Q: What does r2SCAN give for Sb-121 Mossbauer data on SnSbO4 [I4_1md]?
A: The Sb isomer shift relative to InSb is -2.00 mm/s, the antimony nuclear quadrupole coupling e²Qq is -2.72 mm/s, the Vzz(Sb) is 6.20 ×10²¹ V/m² and the quadrupole asymmetry parameter for antimony is 0.02.